Q: What does r²SCAN+SOC give for the (110) surface of RuPtZnAl [F-43m] (12.7 Å film)?
A: The calculated energy band gap is 0.0 eV.

Task: estimate the HISS result for Hf3 S2 Se6 V1 [Cm].
Answer: calculated energy band gap 0.0 eV